Simulation summary

crystal, symmetry, system, functional, remark, surface energy [J m-2]
hexagonal In3Ti3Sc, P6_3/m, "(0001) slab, 7.0 Å film", DFT-PBEsol, -, 1.37
monoclinic BiVO4 (BVO), C2, "(100) slab, 9.5 Å film", AM05, doubtful: it includes the strain energy of another functional's geometry, 0.49